Calculated properties

Hg2Zn3SeTe4 (space group R3m), (11-20) slab, 6.5-Å-thick slab | DFT (r2SCAN) | ionization energy: 5.4 eV
Ca3Pd2Sn3 (space group C2/m), (010) slab, 6.9-Å-thick slab | hybrid DFT (HSE06) (remark: doubtful: it includes the strain energy of another functional's geometry) | surface energy: 1.1 J/m2
Hf2ZnIn (space group P4/mmm), (110) surface, 4.3 Å film | DFT-PBEsol | surface energy: 1.7 J/m2
BaRh2GaAs (space group I4mm), substitutional aluminum on the gallium site, 1 of 5 replaced | r²SCAN+SOC | substitution energy: 0.0 eV
LaBiFe2O6 (space group R32) | DFT (r2SCAN) | energy of formation: -2.1 eV/atom
BaPdS2 (space group Cmcm), (110) slab, 17.0-Å-thick slab | hybrid DFT (HSE06) | electron affinity: 2.7 eV
K2Mo2O7 (space group P-1), N substituting for O (site 3 of 7), 1 in 28 | r²SCAN+rVV10 | computed gap between filled and empty levels: 1.602 eV
Al2GeO5 (space group Cmcm) | DFT-PBEsol | volume: 10 Å³/atom
Cu2O3 (space group Fdd2), (110) slab, 3.7-Å-thick slab | DFT-PBEsol | surface energy: 1.5 J/m2
6R-TaSe2 (space group R3m), P substituting for Se (site 4 of 4), 25% P | r²SCAN+D3(BJ) | lattice constant a: 3.451 Å | lattice constant c: 36.80 Å | mean distance from the doped site to its 3 nearest neighbours: 2.447 Å | change in volume per atom: -3.648 %
Rh3IrGe4 (space group Pm), neutral Ge-on-Ir antisite, 32-atom cell, from the pure elements | hybrid DFT (HSE06) (remark: doubtful: it includes the strain energy of another functional's geometry) | defect formation energy: 1.0 eV
Mg3Ru2PtSn3 (space group P-62m), (10-10) slab, 6.5-Å-thick slab | DFT (r2SCAN) | mean distance to the nearest neighbour: 2.669 Å | distance between the film's outermost nuclei: 5.148 Å | shortest distance between two atoms: 2.641 Å
Ta2NbVN4 (space group P-6m2), Mo substituting for V, 1 in 4 | DFT (r2SCAN) | substitution energy: 1.4 eV
Cs2NaTiF6 (space group Fm-3m), (110) slab, 12.3-Å-thick slab | DFT-PBEsol | net moment: 0.1 μB/atom
zinc-blende GaN (space group F-43m), substitutional chromium on the gallium site, with 3.7% chromium | PBEsol+DMFT | largest lasting moment of a d shell in the paramagnet: 2.839 μB | largest instantaneous moment of a d shell: 3.026 μB
Ga2Al2P3Sb (space group P3m1), neutral antimony vacancy defect, 32-atom supercell, referenced to the pure elements | r²SCAN+D4 (remark: doubtful) | defect formation energy: 2.2 eV
Rh3In (space group I4/mmm), (100) slab, 7.9-Å-thick slab | DFT (r2SCAN) | work function: 4.8 eV
Ag2AuGaF6 (space group C2/m), (010) slab, 17.1-Å-thick slab | WC (remark: doubtful: it includes the strain energy of another functional's geometry) | surface energy: 0.3 J/m2
Ta2Mo4B3C (space group Amm2) | rSCAN (remark: doubtful: it includes the strain energy of another functional's geometry) | energy of mixing from TaMo2B2 and TaMo2C2 in the P4/mbm structure: 42.35 meV/atom
Mg14AgIn (space group P4/mmm), neutral magnesium vacancy defect (site 4 of 5), calculated in a cell of 32 atoms | WC | density of states within about 0.4 eV of the Fermi level: 0.444 states/eV per atom
Ta2NbWS8 (space group P-6m2) | HSE06+D3(BJ) | density of states within about 0.4 eV of the Fermi level: 0.423 states/eV per atom
Ba2AgAuSb2 (space group P-6m2), neutral antisite silver on the barium sublattice, calculated in a cell of 24 atoms | AM05 | density of states within about 0.4 eV of the Fermi level: 0.200 states/eV per atom
Ta2AlC (space group R3m) | HISS | density of states within about 0.4 eV of the Fermi level: 0.244 states/eV per atom
Hf2PSe (space group R3m) | vdW-DF3-opt2 | density of states within about 0.2 eV of the Fermi level: 0.600 states/eV per atom | mean Fermi velocity: 4.684 10⁵ m/s